Computed values

Task: estimate the r²SCAN result for the (112) facet of Ca₂Eu₂In₂N (I4₁/amd).
Answer: surface energy 0.8 J/m²

Q: What does r²SCAN give for monoclinic Ag₃VO₄?
A: The magnetic moment is 0.0 μB per atom.

Q: What does r²SCAN+rVV10 give for Er4PdTe3 (Cmmm)?
A: The formation energy is -1.3 eV per atom.

Q: What does r²SCAN+U give for Sc11W12MoO48 (P2/m)?
A: The bulk modulus is 219 GPa.

Task: estimate the r²SCAN result for La₄Co₃O₉ (Pnma).
Answer: formation energy -2.7 eV per atom

Q: What does r²SCAN+rVV10 give for RbCu₂I₃ (Cmcm)?
A: The density is 4.92 g/cm³, the energy above competing phases is 13 meV/atom and the cohesive energy is 2.91 eV/atom.

Q: What does RPBE give for the (001) facet of Mn₆Co₅Ga (Cmmm) (remark: on the Mn side of (001), next to Co and Mn)?
A: The barrier to splitting adsorbed N2 in RPBE is 0.88 eV, the transition-state energy for splitting N2 in RPBE is 0.70 eV and the energy of N2's fragments side by side in RPBE is -2.35 eV.

Task: estimate the r²SCAN result for the (110) surface of Y15CrAu16 (Fm-3m).
Answer: surface energy 1.1 J/m²

Task: estimate the r²SCAN result for Sc2Pt3Si5 (Ibam).
Answer: bulk modulus 160 GPa

Task: estimate the r²SCAN result for a neutral missing Ni atom in C16 Zr₂Ni.
Answer: change of the net moment by a vacancy 0.00 μB

Task: estimate the r²SCAN+rVV10, against HSE06's band edges result for a Cr atom occupying an In lattice site in ordered In₀.₂₅Al₀.₇₅Sb (P4̄3m).
Answer: defect's donor level, below the conduction-band bottom 1.38 eV, defect's acceptor level, above the valence-band top 0.73 eV and defect's deepest level, from the nearer band edge 0.73 eV

Q: What does r²SCAN give for the (100) surface of SrCa7Zn8O16 (Cm)?
A: The surface energy is 1.1 J/m².

Q: What does r²SCAN give for the (010) facet of ordered Hg₀.₂₅Cd₀.₇₅O (Pmn2₁)?
A: The ionization energy is 5.9 eV.

Task: estimate the rev-vdW-DF2 result for 1T-GeS₂ (P3̄m1).
Answer: magnetic moment 0.0 μB per atom

Task: estimate the HSE06 result for KSmO₂ (R3̄m) (remark: 4f levels left out).
Answer: calculated least direct gap 5.42 eV and calculated band gap with spin-orbit coupling 5.22 eV

Task: estimate the r²SCAN result for the (011) facet of RbMoSbO₆ (Ima2) (remark: perhaps lowered by a distortion).
Answer: surface energy 0.7 J/m²

Task: estimate the r²SCAN result for Pr₂₄Mg₇Ti (P4/mmm).
Answer: density 5.76 g/cm³, energy above competing phases 61 meV/atom and states at Fermi level 1.17 per eV per atom

Q: What does r²SCAN give for ThMn3Al2 (Cmmm)?
A: The bulk modulus is 84 GPa.

Q: What does r²SCAN give for the (21̄0) facet of ordered BeSn₀.₈₇₅Ge₀.₁₂₅As₁.₅P₀.₅ (P1) (remark: may be polar)?
A: The surface energy is 0.9 J/m².

Q: What does r²SCAN+U+rVV10 give for the (21-30) surface of CuCoO2 (P63/mmc) (no spin)?
A: The surface energy is 2.0 J/m².

Task: estimate the a constant relaxation time in r²SCAN with spin-orbit coupling result for SrGa₂As₂ (P6₃/mmc) (temperature: 300, doping: 20).
Answer: Seebeck coefficient with 10²⁰ electrons per cm³ at 300 K from the bands alone -106 μV/K and Seebeck coefficient with 10²⁰ holes per cm³ at 300 K from the bands alone 37 μV/K

Q: What does r²SCAN give for a neutral missing Ag atom in Ag₂MgGeTe₄ (I4̄)?
A: The change of the net moment by a vacancy is 0.00 μB.

Q: What does r²SCAN+rVV10 give for the (001) facet of Ag₂CdSiSe₄ (I4̄2m)?
A: The ionization energy is 5.2 eV.

Task: estimate the r²SCAN result for MgAu₅ (P6̄2m).
Answer: elongation of the equilibrium shape 1.02, flatness of the equilibrium shape 1, share of the equilibrium shape on its main form of face 25 %, mean surface energy of the equilibrium shape 0.95 J/m², formation energy of a 5 nm particle -0.129 eV per atom and sphericity of the equilibrium shape 0.95